Simulation summary

Q: What does r2SCAN give for BaSrZr2As4O16 in C2/m (+1.2% shear strain between [010] and [001])?
A: The strain energy per atom is 0.215 meV atom⁻¹ and the tangential stress is 0.354 GPa.

Task: estimate the PBEsol result for AgAl$_5$Cu$_2$Ni$_2$ in C2/m (+1.2% biaxial strain in the (010) plane) (remark: doubtful).
Answer: strain energy per atom 2.833 meV atom⁻¹

Task: estimate the r2SCAN result for Ba$_2$PdRhSn$_4$ in Amm2 (-1.5% biaxial strain in the (100) plane).
Answer: strain energy per atom 2.878 meV atom⁻¹ and half-trace of the in-plane stress tensor (compression negative) -1.143 GPa

Q: What does PBEsol give for As$_7$Lu$_2$SbSc$_6$ in Imm2 (-2% uniaxial strain along [010])?
A: The strain energy per atom is 5.513 meV atom⁻¹ and the uniaxial stress σ (positive in tension) is -4.405 GPa.

Q: What does r2SCAN give for 4H-Ge (+2% uniaxial strain along [0001])?
A: The strain energy per atom is 4.213 meV atom⁻¹ and the uniaxial stress σ (positive in tension) is 3.018 GPa.

Task: estimate the PET-OMat-S (machine-learned potential) result for Fe$_{13}$Ni in Amm2 (+1.5% biaxial strain in the (100) plane, other dimensions held).
Answer: strain energy per atom 5.736 meV atom⁻¹ and half-trace of the in-plane stress tensor (compression negative) 5.499 GPa

Q: What does PET-OMAD-S (machine-learned potential) give for In$_2$Sn$_7$ in P-31m (-0.5% biaxial strain in the (0001) plane)?
A: The strain energy per atom is 0.264 meV atom⁻¹ and the half-trace of the in-plane stress tensor (compression negative) is -0.330 GPa.

Q: What does MACE-MPA-0 (machine-learned potential) give for Hf$_2$Ni$_4$Si$_4$Zr in Immm (+2% uniaxial strain along [001])?
A: The strain energy per atom is 5.343 meV atom⁻¹ and the uniaxial stress σ (positive in tension) is 5.916 GPa.

Q: What does PET-OMat-S (machine-learned potential) give for MnNb$_5$ in P4/mmm (+1% uniaxial strain along [100])?
A: The strain energy per atom is 0.937 meV atom⁻¹ and the uniaxial stress σ (positive in tension) is 1.722 GPa.

Q: What does MACE-MPA-0 (machine-learned potential) give for Co$_6$Ge$_6$Ti in P6/mmm (-2% uniaxial strain along [11-20])?
A: The strain energy per atom is 3.986 meV atom⁻¹ and the uniaxial stress σ (positive in tension) is -4.885 GPa.

Task: estimate the PET-MAD-S 1.6 (machine-learned potential) result for Ga8Si3GeO4 in C2 (+3% biaxial strain in the (100) plane, other dimensions held).
Answer: strain energy per atom 19.02 meV atom⁻¹ and half-trace of the in-plane stress tensor (compression negative) 5.793 GPa

Task: estimate the r2SCAN result for triclinic BiNbO$_4$ (-0.5% biaxial strain in the (010) plane).
Answer: strain energy per atom 0.558 meV atom⁻¹ and half-trace of the in-plane stress tensor (compression negative) -0.956 GPa

Task: estimate the GFN1-xTB (tight binding) result for SiBi4Te7 in P-3m1 (+0.75% biaxial strain in the (0001) plane).
Answer: strain energy per atom 0.441 meV atom⁻¹ and half-trace of the in-plane stress tensor (compression negative) 0.259 GPa

Q: What does SevenNet-l3i5 (machine-learned potential) give for B$_2$FeMo$_2$ in P4/mbm (+1.6% biaxial strain in the (110) plane)?
A: The strain energy per atom is 8.013 meV atom⁻¹ and the half-trace of the in-plane stress tensor (compression negative) is 7.425 GPa.

Task: estimate the LDA result for Ba2MgSeO6 in Fm-3m (+2.4% biaxial strain in the (001) plane, other dimensions held).
Answer: strain energy per atom 12.38 meV atom⁻¹ and half-trace of the in-plane stress tensor (compression negative) 6.599 GPa

Q: What does r2SCAN give for Cu$_6$GeSc$_2$ in C2/m (+3% uniaxial strain along [100], other dimensions held) (remark: doubtful)?
A: The strain energy per atom is 7.580 meV atom⁻¹.

Q: What does r2SCAN give for Ge$_4$Si in R-3m (-1% biaxial strain in the (11-20) plane)?
A: The strain energy per atom is 3.026 meV atom⁻¹ and the half-trace of the in-plane stress tensor (compression negative) is -1.824 GPa.

Task: estimate the PBEsol result for Ag$_3$PSe$_4$ in Pmn2$_1$ (+3% biaxial strain in the (001) plane, other dimensions held).
Answer: strain energy per atom 14.01 meV atom⁻¹ and half-trace of the in-plane stress tensor (compression negative) 3.028 GPa

Q: What does MACE-MPA-0 (machine-learned potential) give for Ba$_2$CuIrO$_6$ in I4/m (+3% biaxial strain in the (100) plane, other dimensions held)?
A: The strain energy per atom is 14.21 meV atom⁻¹ and the half-trace of the in-plane stress tensor (compression negative) is 5.046 GPa.

Q: What does MACE-MPA-0 (machine-learned potential) give for Co$_2$PdSi$_2$ in P4/mbm (+2.4% biaxial strain in the (100) plane, other dimensions held)?
A: The strain energy per atom is 16.13 meV atom⁻¹ and the half-trace of the in-plane stress tensor (compression negative) is 8.566 GPa.

Q: What does EAM (force field) give for NiTi in P31m (+2% uniaxial strain along [0001], other dimensions held) (remark: doubtful)?
A: The strain energy per atom is 4.192 meV atom⁻¹ and the uniaxial stress σ (positive in tension) is 4.595 GPa.

Q: What does rigid-ion Morse (force field) give for BaO$_2$Zn in P3$_1$21 (-2.4% biaxial strain in the (10-10) plane)?
A: The strain energy per atom is 6.221 meV atom⁻¹ and the half-trace of the in-plane stress tensor (compression negative) is -2.414 GPa.

Task: estimate the r2SCAN result for Ge$_4$SSeSn$_4$Te$_6$ in Pm (-2% biaxial strain in the (001) plane).
Answer: strain energy per atom 5.513 meV atom⁻¹ and half-trace of the in-plane stress tensor (compression negative) -1.491 GPa

Q: What does PET-MAD-S 1.6 (machine-learned potential) give for Cd3Hg2SSe4 in R3m (+1% uniaxial strain along [0001])?
A: The strain energy per atom is 0.460 meV atom⁻¹ and the uniaxial stress σ (positive in tension) is 0.551 GPa.

Q: What does r2SCAN give for Cu2CdSnTe4 in I-42m (+2.4% biaxial strain in the (110) plane, other dimensions held)?
A: The strain energy per atom is 11.33 meV atom⁻¹ and the half-trace of the in-plane stress tensor (compression negative) is 2.408 GPa.

Q: What does PET-MAD-S 1.6 (machine-learned potential) give for In2Ga4AlSb7 in R3m (+4.5% biaxial strain in the (11-20) plane)?
A: The strain energy per atom is 35.06 meV atom⁻¹ and the half-trace of the in-plane stress tensor (compression negative) is 3.862 GPa.

Q: What does MACE-MPA-0 (machine-learned potential) give for a 2D sheet of As$_2$Se$_3$ (-1.2% biaxial strain in its plane)?
A: The strain energy per atom is 1.443 meV atom⁻¹ and the mean in-plane 2D stress (positive = tensile) is -0.530 N/m.

Q: What does r2SCAN give for CaO$_8$Pd$_4$ in R-3m (-1.5% biaxial strain in the (0001) plane)?
A: The strain energy per atom is 4.588 meV atom⁻¹ and the half-trace of the in-plane stress tensor (compression negative) is -3.575 GPa.

Task: estimate the PET-OMat-S (machine-learned potential) result for AlCu$_2$FeO$_4$ in P-3m1 (+3% biaxial strain in the (10-10) plane).
Answer: strain energy per atom 21.73 meV atom⁻¹ and half-trace of the in-plane stress tensor (compression negative) 10.49 GPa

Task: estimate the PBEsol result for RuAl2 in I4/mmm (-0.5% uniaxial strain along [001]).
Answer: strain energy per atom 0.262 meV atom⁻¹ and uniaxial stress σ (positive in tension) -1.157 GPa

Task: estimate the HSE06 result for TaP in I41md (+1.6% uniaxial strain along [110]).
Answer: strain energy per atom 5.135 meV atom⁻¹ and uniaxial stress σ (positive in tension) 6.565 GPa

Task: estimate the PET-OMat-S (machine-learned potential) result for Cl$_3$Na in R-3m (-0.5% uniaxial strain along [1-100]).
Answer: strain energy per atom -0.006 meV atom⁻¹ and uniaxial stress σ (positive in tension) 0.004 GPa